Simulation summary

Calculations on a C atom (bonded to H and 2 C; one of 5 alike) of intact adsorbed aniline on hydroxylated m-HfO2(-111) surface with terminal OH, bridging OH and H2O coverages of 2.3, 2.3 and 2.3 nm⁻² (surface coverage 0.76 nm⁻²) with r²SCAN ΔSCF on r²SCAN+rVV10 geometries (remark: its lab check passed, but had no case like this) yield a C 1s binding energy (referenced to the vacuum level of the adsorbate-free surface, calibrated to one measured line) of 289.85 eV.
With HSE06 ΔSCF on r²SCAN+rVV10 geometries, we obtain for a C atom (in a molecule with no bond to the surface; bonded to 3 H and Ga) of intact adsorbed GaMe on hydroxylated α-cristobalite SiO2(101) (single silanols, 4.9 OH/nm²) (surface coverage 0.61 nm⁻²) (remark: its lab check passed, but had no case like this; at best metastable, as a reacted form is lower) a C 1s binding energy (referenced to the vacuum level of the adsorbate-free surface, calibrated to one measured line) of 288.61 eV.
Calculations on a C atom (in C10H29N5Ta; bonded to 2 H and N, and to Si of the surface) of reacted Ta(NMe2)5 (split into C8H23N4Ta (on N and Si), H (on N) and C2H6N (on Si)) on bare (0001) β-Si3N4 (surface coverage 0.67 nm⁻²) with r²SCAN ΔSCF on r²SCAN+rVV10 geometries (remark: its lab check passed, but had no case like this; the surface is metastable, as it has a lower form; other products may be lower) yield a C 1s binding energy (referenced to the vacuum level of the adsorbate-free surface, calibrated to one measured line) of 290.25 eV.
With r²SCAN ΔSCF on r²SCAN+rVV10 geometries, we obtain for a C atom (bonded to 2 H, C and P) of intact adsorbed BuPO3H2 on Ru(0001)-(2×2) with 0.25 ML of O in hcp sites (surface coverage 0.57 nm⁻²) (remark: its lab check passed, but had no case like this) a C 1s binding energy (referenced to the Fermi level, calibrated to one measured line) of 285.09 eV.
Calculations on a C atom (bonded to 3 H and C; one of 6 alike) of intact adsorbed Mo(NtBu)2(NMe2)2 on bare Cu(111) surface (surface coverage 0.67 nm⁻²) with PBEsol ΔSCF on r²SCAN+rVV10 geometries (remark: its lab check passed, but had no case like this; the hole is probably overscreened in this small cell; a charge-transfer final state, so the main line may lie higher) yield a C 1s binding energy (referenced to the Fermi level, calibrated to one measured line) of 285.19 eV.
With r²SCAN ΔSCF on r²SCAN+rVV10 geometries, we obtain for a C atom (in C4H10Al; bonded to 3 H and C; one of 2 alike) of the adsorbed product of the step O-H* + AlEt3 → O-AlEt2* + C2H6 on hydroxylated (001) face of monoclinic-phase ZrO2 bearing 7.5 bridging OH groups per square nanometer (surface coverage 0.93 nm⁻²) (remark: its lab check passed, but had no case like this; the product may have lower forms) a C 1s binding energy (referenced to the vacuum level of the adsorbate-free surface, calibrated to one measured line) of 289.18 eV.
With HSE06 ΔSCF on r²SCAN+rVV10 geometries, we obtain for a C atom (in C6H16NSi; bonded to 3 H and C; C-C 1.53 Å) of reacted SiH3(NiPr2) (split into C6H16NSi (on Al and N) and H (on Al)) on bare AlN(10-10) (coverage 1.08 per nm²) (remark: its lab check passed, but had no case like this; other products may be lower) a C 1s binding energy (referenced to the vacuum level of the adsorbate-free surface, calibrated to one measured line) of 289.99 eV.
Calculations on a C atom (bonded to 2 H, N and C; one of 4 alike) of intact adsorbed Hf(NEtMe)4 on bare Ir(111) surface (surface coverage 0.63 nm⁻²) with RPBE ΔSCF on r²SCAN+rVV10 geometries (remark: its lab check passed, but had no case like this; a charge-transfer final state, so the main line may lie higher) yield a C 1s binding energy (referenced to the Fermi level, calibrated to one measured line) of 285.53 eV.
With HSE06 ΔSCF on r²SCAN+rVV10 geometries, we obtain for a C atom (in C9H21O3Ti; bonded to 3 H and C; one of 6 alike) of the adsorbed product of the step O-H* + Ti(OiPr)4 → O-Ti(OiPr)3* + iPrOH on Ge(100)-(2×1) with every dimer capped by one OH and one H, the OH groups aligned on one side of the row (surface coverage 0.78 nm⁻²) (remark: its lab check passed, but had no case like this; the product may have lower forms) a C 1s binding energy (referenced to the vacuum level of the adsorbate-free surface, calibrated to one measured line) of 289.51 eV.
Calculations on a C atom (in a molecule with no bond to the surface; bonded to 3 H and C; one of 6 alike) of intact adsorbed SiH2(NHtBu)2 on hydroxyl-terminated α-Al2O3(0001) at a bridging OH coverage of 15.3 nm⁻² (surface coverage 0.73 nm⁻²) with r²SCAN ΔSCF on r²SCAN+rVV10 geometries (remark: its lab check passed, but had no case like this) yield a C 1s binding energy (referenced to the vacuum level of the adsorbate-free surface, calibrated to one measured line) of 289.42 eV.
Calculations on a C atom (bonded to 3 H and C) of intact adsorbed EtOH on bare Pt(111) surface (surface coverage 0.94 nm⁻²) with RPBE ΔSCF on r²SCAN+rVV10 geometries yield a C 1s binding energy (referenced to the Fermi level, calibrated to one measured line) of 284.15 eV.
Calculations on a C atom (in C13H17HfO; bonded to 3 H and C; one of 2 alike) of reacted Hf(MeCp)2Me(OMe) (split into C13H17HfO (on O) and CH3 (on Cu)) on clean (111)-oriented Cu2O surface (surface coverage 0.81 nm⁻²) with r²SCAN ΔSCF on r²SCAN+rVV10 geometries (remark: its lab check passed, but had no case like this; another termination may be more stable; the surface is metastable, as it has a lower form; includes a rearrangement of the slab; other products may be lower) yield a C 1s binding energy (referenced to the vacuum level of the adsorbate-free surface, calibrated to one measured line) of 290.16 eV.